Computed values

Crystal	Symmetry	Case	Theory	Remark	Result
hafnium oxide HfO2	Pca2_1	Sc_{Hf}–N_{O} center, charge +3, spin 1/2, on the O site with 3 Hf at a mean 2.10 Å, about C1 symmetry, nucleus: Hf with 7 O at 2.08 to 2.30 Å, 3.05 Å from the atom with the most spin	DD-PBE0 on HSE06 geometries	the electron may be partly the host's own	spin density integrated over the atom's Voronoi cell 0.010 electrons
4H-SiC	-	Be_{Si}–Al_{Si} center, 4H polytype, charge 0, spin 1/2, on the hexagonal site of Si and the quasi-cubic site of Si, about Cs symmetry, nucleus: Si with 4 C at 1.87 to 1.90 Å, 1.87 Å from the atom with the most spin, mean of 2 alike, the higher in isotropic coupling's size of 2 such	DD-PBE0 on HSE06 geometries	the ground state is unsure; may be spin-contaminated	spin density integrated over the atom's Voronoi cell 0.003 electrons
hexagonal La2O3	-	point defect Sn_{La}, charge 0, spin 1/2, about C3v symmetry, nucleus: La with 7 O at 2.35 to 2.71 Å, 3.63 Å from the atom with the most spin, mean of 3 alike	r2SCAN on HSE06 geometries	this charge is never the stable one	spin density integrated over the atom's Voronoi cell 0.003 electrons
ordered Hf0.5Zr0.5O2	Pc	W_{Hf}–Si_{Hf} center, polar orthorhombic phase, Hf and Zr in alternate (001) planes, charge -1, spin 3/2, about C1 symmetry, nucleus: Zr with 7 O at 2.05 to 2.28 Å, 3.42 Å from the atom with the most spin	PBEsol on HSE06 geometries	-	spin density integrated over the atom's Voronoi cell 0.024 electrons
diamond cubic Si	Fd-3m	interstitial Rh, charge +1, spin 1, about Td symmetry, nucleus: Si with 4 Si at 2.36 Å, 6.08 Å from the atom with the most spin, mean of 24 alike	HSE06	-	spin density integrated over the atom's Voronoi cell 0.005 electrons; spin-up minus spin-down p occupation in the atom's PAW sphere 0.002 electrons
monoclinic ZrO2	P21/c	Nb on Zr's site next to Y on Zr's site, charge -1, spin 1/2, about C1 symmetry, nucleus: Zr with 7 O at 2.05 to 2.28 Å, 3.42 Å from the atom with the most spin	PBEsol on HSE06 geometries	-	spin density integrated over the atom's Voronoi cell 0.014 electrons
tetragonal rutile SnO2	-	Zn_{Sn}–N_{O} center, charge +2, spin 1/2, about C1 symmetry, nucleus: Sn with 6 O at 2.03 to 2.30 Å, 3.34 Å from the atom with the most spin	HSE06	-	spin density integrated over the atom's Voronoi cell 0.002 electrons; net s-electron spin within the atom's projector augmented-wave sphere 0.001 electrons; spin-up minus spin-down p occupation in the atom's PAW sphere 0.001 electrons; d-projected spin magnetization within the atom's PAW sphere 0.001 electrons